First-principles data

With hybrid DFT (HSE06), we obtain for CaZnOSe [Pnma] a computed smallest valence-to-conduction band separation at the same k-point of 3.20 eV and a computed band gap including spin-orbit coupling of 3.17 eV.
Calculations on V$_3$O$_5$F [#31] with hybrid DFT (HSE06) yield a computed smallest valence-to-conduction band separation at the same k-point of 1.51 eV.
Calculations on K$_3$AuS$_2$ [#167] with r²SCAN+rVV10 yield a computed smallest valence-to-conduction band separation at the same k-point of 2.93 eV and a computed band gap including spin-orbit coupling of 2.79 eV.
With hybrid DFT (HSE06), we obtain for Ra$_2$GdBiO$_6$ [#148] a computed smallest valence-to-conduction band separation at the same k-point of 3.61 eV and a computed band gap including spin-orbit coupling of 3.48 eV.